formula, symmetry, method, remark, ΔH_f [eV/atom]
monoclinic ordered TiW0.5Mo0.5Si2, Pm, SCAN, doubtful: it includes the strain energy of another functional's geometry, -0.41